Calculated properties

AlCl3 adsorbed on bare Co(0001), coverage 1.19 per nm², intact by r²SCAN+rVV10 (remark: at best metastable, as a reacted form is lower in r2SCAN+rVV10) → shortest bond length between an Cl atom of the adsorbate and an Co atom of the surface 2.58 Å, shortest bond length between an Al atom of the adsorbate and an Co atom of the surface 2.28 Å, largest change in d(Al–Cl) from the free to the adsorbed molecule 0.129 Å